First-principles data

Q: What does r²SCAN give for monoclinic Al₁₃Tl₃S₂₁ (space group Cm)?
A: The mean Bader charge (Tl) is 0.72 e, the mean Bader charge (Al) is 2.34 e and the mean Bader charge (S) is -1.55 e.